{"formula": "Hf3NbC2Si2", "sg": "P-6m2", "xc": "DFT (r2SCAN)", "atomic volume [A^3/atom]": 15.0}
{"formula": "In5GaP3Sb3", "sg": "P3m1, No. 156", "xc": "SCAN+rVV10", "atomic volume [A^3/atom]": 28.8}
{"formula": "KLi2Pb2Cl8", "sg": "P-1, No. 2", "xc": "DFT (PBEsol)", "atomic volume [A^3/atom]": 29.0}
{"formula": "In3P2As", "sg": "P-4m2, No. 115", "case": "ordered, space group P-4m2, 44% unlike pairs", "xc": "hybrid DFT (HSE06)", "atomic volume [A^3/atom]": 26.6}
{"formula": "Y3RhAgPdGa3", "sg": "P-6, No. 174", "case": "-0.75% uniaxial deformation along [11-20]", "xc": "CHGNet 0.3.0 (machine-learned potential)", "atomic volume [A^3/atom]": 20.4}
{"formula": "InGaZnO4", "sg": "R3m, No. 160", "xc": "DFT (r2SCAN)", "atomic volume [A^3/atom]": 11.7}
{"formula": "ScHf2Fe9", "sg": "R-3m", "case": "+1.5% biaxial strain in the (0001) plane", "xc": "PET-OMat-S (machine-learned potential)", "atomic volume [A^3/atom]": 13.8}
{"formula": "Hf2ZrW3N6", "sg": "P-62m, No. 189", "xc": "PET-OMat-S (machine-learned potential)", "atomic volume [A^3/atom]": 11.1}